Calculated properties

## SrMg2O3 in Immm, (100) surface, 5.0 Å film
r2SCAN+D3(BJ)-ATM results
E_vac − E_CBM: 2.2 eV

## rhombohedral K4CdBi2(11-20) slab in R-3m, no. 166, 6.1 Å slab
N12-SX results
computed direct gap Eg,dir: 1.050 eV

## Ti2RuCoSi2 in Pmn21, (100) surface, 7.6 Å film
HSE results
remark: doubtful: it includes the strain energy of another functional's geometry
surface energy σ: 2.7 J/m2

## Sc2InF7 in Cmmm, neutral F vacancy (site 1 of 3), 30-atom cell, from the pure elements
HSE results
defect formation energy: 6.4 eV

## LiCu3MnSe4 in P-43m, neutral Cu vacancy, 36-atom cell
HISS results
net spin magnetic moment per cell: 11 μB
maximum spin magnetic moment on a single atom: 4.202 μB

## rhombohedral Ta6Zn7(10-11) slab in R-3m, no. 166, 12.8 Å slab
HSE results
remark: doubtful: it includes the strain energy of another functional's geometry
surface energy σ: 2.6 J/m2

## tetragonal Ta3Mo(100) slab in I4/mmm, no. 139, 4.6 Å slab
r2SCAN+SOC results
density of states within about 0.2 eV of the Fermi energy: 1.352 states/eV per atom

## ThCr2Si2-type SrCo2Si2(100) slab, 7.8 Å slab
mBEEF results
remark: doubtful: it includes the strain energy of another functional's geometry
surface energy σ: 1.4 J/m2

## trigonal RbMgCrBr6(11-20) slab in P312, no. 149, 6.6 Å slab
HSE results
total magnetic moment per atom: 0.3 μ_B/atom

## orthorhombic VNbO4(010) slab in Cmm2, no. 35, 10.0 Å slab
BEEF-vdW results
remark: doubtful: it includes the strain energy of another functional's geometry
surface energy σ: 0.5 J/m2

## tetragonal Cu2ZnGeTe4 in I-4, no. 82, Nb-on-Ge substitution (Nb(Ge)), site fraction 1/4
HSE results
computed width of the largest electronic gap close to EF: 0.349 eV
computed energy separation between the highest filled and lowest empty states: 0.349 eV
net spin magnetic moment per cell: 1 μB
maximum spin magnetic moment on a single atom: 0.861 μB

## tetragonal VNi5P in P4/mmm, no. 123
r²SCAN results
volume per atom: 11 Å3/atom

## monoclinic Mg2CuF8 in C2/m, no. 12
r²SCAN results
threshold energy for strong absorption (10 per micrometer): 1.211 eV
reflectivity at 589 nm: 17.53 %
refractive index n (λ = 589 nm): 1.642
absorption index k at 589 nm: 0.992
refractive index n (λ = 193 nm): 1.099
absorption index k at 193 nm: 0.001

## Sr3Pd8Au in C2/m
HSE results
density of states within about 0.4 eV of the Fermi energy: 0.386 states/eV per atom

## LaNi2GeSb in P4/nmm, (110) surface, 4.3 Å film
GGA-PBEsol results
computed electronic band gap: 0.0 eV

## hexagonal SrNi3Ge2(10-10) slab in P63/mmc, no. 194, 10.4 Å slab
HSE results
remark: doubtful: it includes the strain energy of another functional's geometry
surface energy σ: 1.6 J/m2